Simulation summary

Crystal; Symmetry; System; Functional; K_0 [GPa]; expt.
ZnO (zinc oxide); -; at 4 GPa; DFT (PBEsol); 165; ZnO (wurtzite, P63mc) at ambient pressure: bulk modulus 139.4 GPa
bcc rubidium; -; -; AM05; 3; bulk modulus 3.06 GPa
tetragonal ordered Hf0.25Ti0.75C; P4/mmm, no. 123; -; DFT (PBEsol); 257; -
trigonal ordered Ge0.75Si0.25; P3m1, no. 156; -3% biaxial strain in the (0001) plane; DFT (PBEsol); 93; -
tetragonal BeLiSb; P4/nmm, no. 129; -; PET-OMat-S (machine-learned potential); 38; -
zinc-blende ZnSe; F-43m; -; DFT (PBE); 57; bulk modulus 61.8 GPa
α-rhombohedral boron; -; -; DFT (PBEsol); 218; B (phase not stated): bulk modulus 178 GPa (isothermal)
TiWN; P3m1; -; PET-OMat-S (machine-learned potential); 237; -
GePbC2; P-4m2; -; DFT (LDA); 152; -
tetragonal Al2AsInSb2; I-4m2, no. 119; -; DFT (PBEsol); 55; -
trigonal MoP3TaTi; P3m1, no. 156; -; DFT (PBEsol); 193; -
tetragonal AlNaSi; P4/nmm, no. 129; at 6 GPa; PET-OMAD-S (machine-learned potential); 65; -